r2SCAN meta-GGA gives an O vacancy (charge +1; the missing O was bonded to 4 Ga; nearest metals Ga at 1.9 Å, Ga at 2.3 Å, Ga at 2.3 Å, Ga at 2.4 Å and Ga at 3.2 Å) in amorphous indium gallium oxide with an atomic In:Ga ratio of 1:2 (remark: not checked against measurements; a learned potential made the glass; this form is never the stable one in HSE06) a second-moment width √M$_{2}$ of the full In, Ga and H ESR hyperfine envelope of 81.4 mT, a square root of the second central moment of the full EPR spectrum due to In, Ga and H hyperfine interactions without the nucleus contributing most of 5.6 mT and a spin PR (fraction of the ~180-atom supercell) of 0.036.

r2SCAN meta-GGA gives an O vacancy holding one H (charge 0; as H on metal; the missing O was bonded to 1 Ga and 3 Zn; nearest metals Zn at 1.7 Å, Zn at 2.0 Å, Ga at 2.2 Å, Zn at 2.7 Å and Ga at 3.3 Å) in amorphous gallium zinc oxide with an atomic Ga:Zn ratio of 1:1 (remark: not checked against measurements; a learned potential made the glass; this form is never the stable one in HSE06) a second-moment width √M$_{2}$ of the full In, Ga and H ESR hyperfine envelope of 58.6 mT, a square root of the second central moment of the full EPR spectrum due to In, Ga and H hyperfine interactions without the nucleus contributing most of 2.9 mT and a spin PR (fraction of the ~160-atom supercell) of 0.040.

r2SCAN meta-GGA gives interstitial H (charge 0; as H on metal; nearest metals Zn at 1.7 Å, Ga at 2.2 Å, Zn at 2.8 Å, Ga at 2.8 Å and Ga at 3.0 Å) in amorphous InGaZnO4 (remark: not checked against measurements; a learned potential made the glass; this form is never the stable one in HSE06) a second-moment width √M$_{2}$ of the full In, Ga and H ESR hyperfine envelope of 15.2 mT, a square root of the second central moment of the full EPR spectrum due to In, Ga and H hyperfine interactions without the nucleus contributing most of 3.9 mT and a spin PR (fraction of the ~170-atom supercell) of 0.032.

HSE06 on r²SCAN geometries predicts that interstitial H (charge 0; as H on metal; nearest metals Ga at 1.8 Å, Ga at 2.2 Å, Ga at 2.6 Å, Ga at 2.8 Å and Ga at 3.4 Å) in amorphous Ga2O3 (remark: not checked against measurements; a learned potential made the glass; this form is never the stable one in HSE06) has a second-moment width √M$_{2}$ of the full In, Ga and H ESR hyperfine envelope of 19.3 mT, a square root of the second central moment of the full EPR spectrum due to In, Ga and H hyperfine interactions without the nucleus contributing most of 9.9 mT and a spin PR (fraction of the ~180-atom supercell) of 0.018.

HSE06 on r²SCAN geometries predicts that interstitial H (charge 0; as H on metal; nearest metals Ga at 1.8 Å, In at 2.0 Å, Zn at 2.4 Å, In at 2.5 Å and Ga at 2.8 Å) in amorphous multicomponent oxide with In, Ga and Zn cations in a mole ratio of 3:2:1 (remark: not checked against measurements; a learned potential made the glass; the structure isn't a minimum in HSE06; this form is never the stable one in HSE06) has a second-moment width √M$_{2}$ of the full In, Ga and H ESR hyperfine envelope of 23.4 mT, a square root of the second central moment of the full EPR spectrum due to In, Ga and H hyperfine interactions without the nucleus contributing most of 16.2 mT and a spin PR (fraction of the ~170-atom supercell) of 0.074.

LAK on r²SCAN geometries predicts that an O vacancy holding one H (charge 0; as H on metal; the missing O was bonded to 3 Ga; nearest metals Ga at 1.7 Å, Ga at 1.8 Å, Ga at 2.0 Å, Ga at 3.2 Å and Ga at 3.5 Å) in amorphous gallium zinc oxide with an atomic Ga:Zn ratio of 5:1 (remark: not checked against measurements; a learned potential made the glass; this form is never the stable one in HSE06) has a second-moment width √M$_{2}$ of the full In, Ga and H ESR hyperfine envelope of 98.2 mT, a square root of the second central moment of the full EPR spectrum due to In, Ga and H hyperfine interactions without the nucleus contributing most of 22.1 mT and a spin PR (fraction of the ~170-atom supercell) of 0.039.

LAK on r²SCAN geometries gives an O vacancy (charge +1; the missing O was bonded to 1 In and 2 Zn; nearest metals Zn at 1.7 Å, Zn at 1.9 Å, In at 2.4 Å, In at 3.4 Å and Zn at 3.6 Å) in amorphous In-Zn oxide (In:Zn = 1:1) (remark: not checked against measurements; a learned potential made the glass; it may ionize in a larger cell; this form is never the stable one in HSE06) a second-moment width √M$_{2}$ of the full In, Ga and H ESR hyperfine envelope of 14.0 mT, a square root of the second central moment of the full EPR spectrum due to In, Ga and H hyperfine interactions without the nucleus contributing most of 10.8 mT and a spin PR (fraction of the ~160-atom supercell) of 0.053.

HSE06 on r²SCAN geometries gives interstitial H (charge 0; as H on metal; nearest metals Zn at 1.7 Å, In at 2.2 Å, Zn at 2.4 Å, Zn at 2.6 Å and Zn at 3.2 Å) in amorphous multicomponent oxide with In, Ga and Zn cations in a mole ratio of 1:1:2 (remark: not checked against measurements; a learned potential made the glass; the structure isn't a minimum in HSE06; this form is never the stable one in HSE06) a second-moment width √M$_{2}$ of the full In, Ga and H ESR hyperfine envelope of 24.4 mT, a square root of the second central moment of the full EPR spectrum due to In, Ga and H hyperfine interactions without the nucleus contributing most of 15.6 mT and a spin PR (fraction of the ~160-atom supercell) of 0.040.

r2SCAN meta-GGA predicts that an O vacancy (charge +1; the missing O was bonded to 3 Ga; nearest metals Ga at 1.7 Å, Ga at 2.7 Å, Ga at 2.7 Å, Ga at 3.2 Å and Ga at 3.3 Å) in amorphous In-Ga oxide (In:Ga = 1:5) (remark: not checked against measurements; a learned potential made the glass; this form is never the stable one in HSE06) has a second-moment width √M$_{2}$ of the full In, Ga and H ESR hyperfine envelope of 161.5 mT, a square root of the second central moment of the full EPR spectrum due to In, Ga and H hyperfine interactions without the nucleus contributing most of 26.5 mT and a spin PR (fraction of the ~180-atom supercell) of 0.020.

HSE06 on r²SCAN geometries gives an O vacancy (charge +1; the missing O was bonded to 4 Zn; nearest metals Zn at 1.6 Å, Zn at 2.1 Å, Zn at 2.7 Å, Zn at 2.7 Å and Ga at 3.2 Å) in amorphous gallium zinc oxide with an atomic Ga:Zn ratio of 1:5 (remark: not checked against measurements; a learned potential made the glass; this form is never the stable one in HSE06) a second-moment width √M$_{2}$ of the full In, Ga and H ESR hyperfine envelope of 1.1 mT, a square root of the second central moment of the full EPR spectrum due to In, Ga and H hyperfine interactions without the nucleus contributing most of 0.5 mT and a spin PR (fraction of the ~150-atom supercell) of 0.050.

LAK on r²SCAN geometries predicts that an O vacancy (charge +1; the missing O was bonded to 2 In and 1 Ga; nearest metals Ga at 2.0 Å, In at 2.1 Å, In at 2.2 Å, Ga at 3.7 Å and In at 3.7 Å) in amorphous indium gallium oxide with an atomic In:Ga ratio of 1:1 (remark: not checked against measurements; a learned potential made the glass; this form is never the stable one in HSE06) has a second-moment width √M$_{2}$ of the full In, Ga and H ESR hyperfine envelope of 101.5 mT, a square root of the second central moment of the full EPR spectrum due to In, Ga and H hyperfine interactions without the nucleus contributing most of 54.9 mT and a spin PR (fraction of the ~180-atom supercell) of 0.070.

LAK on r²SCAN geometries gives an O vacancy (charge +1; the missing O was bonded to 1 In and 3 Zn; nearest metals In at 1.9 Å, Zn at 2.0 Å, Zn at 2.1 Å, Zn at 2.3 Å and Zn at 3.4 Å) in amorphous indium zinc oxide with an atomic In:Zn ratio of 1:3 (remark: not checked against measurements; a learned potential made the glass; it may ionize in a larger cell; this form is never the stable one in HSE06) a second-moment width √M$_{2}$ of the full In, Ga and H ESR hyperfine envelope of 337.4 mT, a square root of the second central moment of the full EPR spectrum due to In, Ga and H hyperfine interactions without the nucleus contributing most of 13.5 mT and a spin PR (fraction of the ~150-atom supercell) of 0.057.

LAK on r²SCAN geometries predicts that an O vacancy (charge +1; the missing O was bonded to 4 Zn; nearest metals Zn at 1.8 Å, Zn at 2.4 Å, Zn at 2.5 Å, Zn at 2.5 Å and Ga at 3.2 Å) in amorphous gallium zinc oxide with an atomic Ga:Zn ratio of 1:2 (remark: not checked against measurements; a learned potential made the glass; this form is never the stable one in HSE06) has a second-moment width √M$_{2}$ of the full In, Ga and H ESR hyperfine envelope of 2.0 mT, a square root of the second central moment of the full EPR spectrum due to In, Ga and H hyperfine interactions without the nucleus contributing most of 1.5 mT and a spin PR (fraction of the ~160-atom supercell) of 0.052.

r2SCAN meta-GGA predicts that an O vacancy (charge +1; the missing O was bonded to 2 Ga and 1 Zn; nearest metals Ga at 1.6 Å, Zn at 1.8 Å, Ga at 2.0 Å, Ga at 3.3 Å and Ga at 3.4 Å) in amorphous multicomponent oxide with In, Ga and Zn cations in a mole ratio of 1:1:4 (remark: not checked against measurements; a learned potential made the glass; it may ionize in a larger cell; this form is never the stable one in HSE06) has a second-moment width √M$_{2}$ of the full In, Ga and H ESR hyperfine envelope of 66.3 mT, a square root of the second central moment of the full EPR spectrum due to In, Ga and H hyperfine interactions without the nucleus contributing most of 39.2 mT and a spin PR (fraction of the ~160-atom supercell) of 0.072.

LAK on r²SCAN geometries predicts that interstitial H (charge 0; as H on metal; nearest metals Zn at 1.8 Å, Zn at 2.0 Å, In at 2.2 Å, Zn at 3.1 Å and Zn at 3.1 Å) in amorphous In-Zn oxide (In:Zn = 1:2) (remark: not checked against measurements; a learned potential made the glass; the structure isn't a minimum in HSE06; this form is never the stable one in HSE06) has a second-moment width √M$_{2}$ of the full In, Ga and H ESR hyperfine envelope of 19.9 mT, a square root of the second central moment of the full EPR spectrum due to In, Ga and H hyperfine interactions without the nucleus contributing most of 12.0 mT and a spin PR (fraction of the ~160-atom supercell) of 0.059.

LAK on r²SCAN geometries gives an O vacancy (charge +1; the missing O was bonded to 2 In and 2 Zn; nearest metals Zn at 2.0 Å, In at 2.0 Å, In at 2.4 Å, Zn at 2.8 Å and In at 3.4 Å) in amorphous In-Ga-Zn oxide (In:Ga:Zn = 2:1:3) (remark: not checked against measurements; a learned potential made the glass; it may ionize in a larger cell; this form is never the stable one in HSE06) a second-moment width √M$_{2}$ of the full In, Ga and H ESR hyperfine envelope of 444.7 mT, a square root of the second central moment of the full EPR spectrum due to In, Ga and H hyperfine interactions without the nucleus contributing most of 15.9 mT and a spin PR (fraction of the ~160-atom supercell) of 0.044.